DFT results

r2SCAN+rVV10 with HSE06 band edges run on Al₂SbAs (P4̄m2, tetragonal), C replacing Sb (C_Sb), ordered alloy, chemical potentials referenced to the elemental phases (remark: not checked against measurements) finished: formation energy (EF = Eg/2) = 1.35 eV, energetically most favorable charge state, Fermi level halfway between VBM and CBM = -1 e
r2SCAN+rVV10 with HSE06 band edges run on MgZnSe2 (P-4m2), Sn on Mg's site, an ordered alloy, with the pure elements as reservoirs (remark: not checked against measurements) finished: formation energy (EF = Eg/2) = 3.04 eV, energetically most favorable charge state, Fermi level halfway between VBM and CBM = 1 e
rev-vdW-DF2 with HSE06 band edges run on Al₄Sb₃As (P4̄3m, cubic), Y replacing Al (Y_Al), ordered alloy, chemical potentials referenced to the elemental phases (remark: not checked against measurements) finished: formation energy (EF = Eg/2) = -0.02 eV, energetically most favorable charge state, Fermi level halfway between VBM and CBM = 0.00 e
DFT-HSE06 run on GeAsSe (Pnna, orthorhombic), interstitial Au (Auᵢ), each chemical potential set to the energy per atom of the pure element (remark: a lower state may be missing; not checked against measurements) finished: formation energy (EF = Eg/2) = 0.75 eV, energetically most favorable charge state, Fermi level halfway between VBM and CBM = 1 e, E_form at the VBM (q = +1) = -0.40 eV, E_form at the VBM (q = -1) = 3.44 eV
rev-vdW-DF2 with HSE06 band edges run on HfZrO₄ (Cmmm, orthorhombic), Cr replacing Zr (Cr_Zr), each chemical potential set to the energy per atom of the pure element (remark: not checked against measurements) finished: formation energy (EF = Eg/2) = 4.93 eV, energetically most favorable charge state, Fermi level halfway between VBM and CBM = -1 e
rev-vdW-DF2 with HSE06 band edges run on luzonite Ga₃AlAs₄, C replacing Al (C_Al), ordered alloy, chemical potentials referenced to the elemental phases (remark: not checked against measurements) finished: formation energy (EF = Eg/2) = 4.53 eV, energetically most favorable charge state, Fermi level halfway between VBM and CBM = 1 e
DFT-HSE06 run on MgAl2O4 spinel (Fd-3m), Ce on Al's site, with the pure elements as reservoirs (remark: a hybrid suits this metal reservoir poorly; not checked against measurements) finished: formation energy (EF = Eg/2) = 1.70 eV, energetically most favorable charge state, Fermi level halfway between VBM and CBM = 1 e, E_form at the VBM (q = +1) = -1.89 eV, E_form at the VBM (q = 0) = 1.94 eV, E_form at the VBM (q = -1) = 9.04 eV
r2SCAN+rVV10 with HSE06 band edges run on BiSbTe₃ (P2/m, monoclinic), interstitial Ag (Agᵢ), ordered alloy, chemical potentials referenced to the elemental phases (remark: an unsure finite-size correction; a lower state may be missing; not checked against measurements) finished: formation energy (EF = Eg/2) = 0.44 eV, energetically most favorable charge state, Fermi level halfway between VBM and CBM = 1 e
r2SCAN with HSE06 band edges run on Zn₄SeS₃ (P4̄3m, cubic), B replacing Se (B_Se), ordered alloy, under the most favorable growth conditions for the defect, Δμ_B = -0.04 eV and Δμ_Se = -1.7 eV relative to the elemental phases (remark: not checked against measurements) finished: formation energy (EF = Eg/2) = 4.10 eV
rev-vdW-DF2 with HSE06 band edges run on YAG (Y3Al5O12) (Ia-3d), Bi on Al's site, on the 16a site with 6 O neighbours at a mean 1.92 Å, with the pure elements as reservoirs (remark: not checked against measurements) finished: formation energy (EF = Eg/2) = 7.18 eV, energetically most favorable charge state, Fermi level halfway between VBM and CBM = 0.00 e
rev-vdW-DF2 with HSE06 band edges run on rutile GeO2 (P42/mnm), B on O's site, with the pure elements as reservoirs (remark: not checked against measurements) finished: formation energy (EF = Eg/2) = 2.74 eV, energetically most favorable charge state, Fermi level halfway between VBM and CBM = 3 e
r2SCAN with HSE06 band edges run on Ga₇AlAs₈ (F4̄3m, cubic), Cl replacing As (Cl_As), site 16e of an ordered alloy, 4 Ga neighbours, ⟨d⟩ = 2.46 Å, all Δμ = 0 (elemental references) (remark: not checked against measurements) finished: formation energy (EF = Eg/2) = 0.85 eV, energetically most favorable charge state, Fermi level halfway between VBM and CBM = 2 e